First-principles data

crystal; space group; case; theory; remark; formation energy [eV per atom]
tetragonal Sn₈CoMnOs₂; #89; 1:1 superlattice; DFT-PBEsol; -; -0.04
rhombohedral GaAg₃Ca₂; #166; -; r²SCAN+SOC; doubtful: it includes the strain energy of another functional's geometry; -0.32
tetragonal SnCu₂MgS₄; #111; -; rSCAN; doubtful: it includes the strain energy of another functional's geometry; -0.75
cubic RuFeBa₂O₆; #225; -; LAK; doubtful: it includes the strain energy of another functional's geometry; -2.29
tetragonal Ta₂ZrN; #129; -; PET-OMat-S (machine-learned potential); -; -0.88
rhombohedral In₂Ag₃Cu₃; #166; 1:1 superlattice; MACE-MPA-0 (machine-learned potential); -; 0.06
L12 Ir₃Zr; #221; -; revTPSS; doubtful: it includes the strain energy of another functional's geometry; -0.74
monoclinic GaPd₂CaSr; #5; 1:1 superlattice; DFT-PBEsol; -; -0.70
tetragonal BiY₂O₂; #139; -; DFT (LDA); -; -3.01
Ba2Sr2SeSTe2; Pm; 2 + 2 superlattice; DFT (LDA); doubtful: it includes the strain energy of another functional's geometry; -2.05
monoclinic Y₂SrSe₂S₂; #10; 3:3 superlattice; WC; doubtful: it includes the strain energy of another functional's geometry; -2.16
Pt2CoNi2Al3; R3m; -; hybrid DFT (HSE06); doubtful: it includes the strain energy of another functional's geometry; -0.79
orthorhombic Ta₂AsP; #25; 2:2 superlattice; DFT (r2SCAN); -; -0.81
tetragonal GaPdNiSrSi; #129; 1:1 superlattice; hybrid DFT (HSE06); -; -0.67
Cs2PdSb2; Cmcm; -; DFT (r2SCAN); -; -0.63
tetragonal Bi₂NiRhSr; #129; -; TPSS; doubtful: it includes the strain energy of another functional's geometry; -0.33